According to r2SCAN, orthorhombic intermetallic YIrAl4 in #51 has a reflectance at a wavelength of 450 nm of 55 %, a reflectance at a wavelength of 550 nm of 60 %, a reflectance at a wavelength of 633 nm of 60 % and a reflectance at a wavelength of 650 nm of 60 %. At the HSE06 level, orthorhombic rubidium calcium bromide RbCaBr3 in #62 shows a calculated energy gap of 5.96 eV.